Within transition-state theory on r2SCAN+rVV10, the etch step (*O)2SiF2 + HCl(g) + NH3(g) → (*O)SiClF2 + *OH + NH3(g) (HCl breaking the Si-O back bond, with NH3 as the proton's relay; once the site has reacted with 1 HF) on α-cristobalite SiO2(101) at a single-silanol coverage of 4.9 groups/nm² (A_cell = 1.63 nm²) (remark: this method missed its lab check on barriers; a higher saddle may lie on the way; a proton is already shared or passed in the adsorbed state; the products lie above the transition state; the saddle covers only a later part of the step) is found to have a log10 of the forward rate constant (s⁻¹) at 25 °C, starting from the adsorbed reactant of -10.2, a log10 of the forward rate constant (s⁻¹) at 250 °C, starting from the adsorbed reactant of -0.5 and a log10 of the forward rate constant (s⁻¹) at 600 °C, starting from the adsorbed reactant of 4.8.